Computed values

Q: What does DFT-r2SCAN give for tetragonal UCo4B4 (space group P4_2/nmc)?
A: The color coordinate L* is 79, the a* value is 0.00, the b* value is 4 and the chroma C* is 4.

Q: What does DFT-r2SCAN give for orthorhombic Pd5PtCu2 (space group Pbam)?
A: The color coordinate L* is 86, the a* value is 0.00, the b* value is 3 and the chroma C* is 3.

Q: What does DFT-r2SCAN give for tetragonal Ti4VH10 (space group I4/m)?
A: The color coordinate L* is 78, the a* value is 1, the b* value is 5 and the chroma C* is 5.

Q: What does DFT-r2SCAN give for orthorhombic Nb4AuAl (space group Cmmm)?
A: The color coordinate L* is 79, the a* value is 4, the b* value is 3 and the chroma C* is 5.